tetragonal Fe$_{6}$Ga$_{2}$N [P4/mmm], +0.8% biaxial strain in the (001) plane / HSE06 hybrid DFT / theoretical energy gap: 0.00 eV
CsBaHgBi [F-43m], on the lattice of RbBaHgBi / WC / theoretical energy gap: 0.48 eV
monoclinic ZrTiSe$_{4}$ [P2/m], -1% biaxial strain in the (001) plane / vdW-DF-cx / theoretical energy gap: 0.00 eV
In2GeS5 [P1] / SCAN / theoretical energy gap: 2.05 eV